Calculated properties

| Compound | Space group | Case | Theory | Remark | Result |
|---|---|---|---|---|---|
| tetragonal Mg-Hf-Ni-Bi compound MgHfNi₂Bi₂ | I-42d, #122 | p-type conduction | r2SCAN+SOC | The undoped crystal's own electrons and holes change the coefficient by 10 μV/K or more up to 10¹⁸ per cm³ at 300 K, up to 10¹⁹ at 600 K and up to 10²⁰ at 900 K, and the second set's often at heavier doping and lower temperature too. Those values hang on the gap, and on giving electrons and holes the same relaxation time. HSE06 gives these bands a gap of 0.26 eV | Seebeck coefficient at 900 K (doping 1e+18 per cm³) 25 μV/K; Seebeck coefficient at 900 K (doping 1e+19 per cm³) 51 μV/K; Seebeck coefficient at 900 K (doping 1e+20 per cm³) 165 μV/K; Seebeck coefficient at 900 K (doping 1e+21 per cm³) 102 μV/K |
| rhombohedral Ca₂O₆SbY | R3, #146 | - | r2SCAN meta-GGA | - | refractive indices for light polarised (across c) 1.917; refractive indices for light polarised (along c) 1.891 |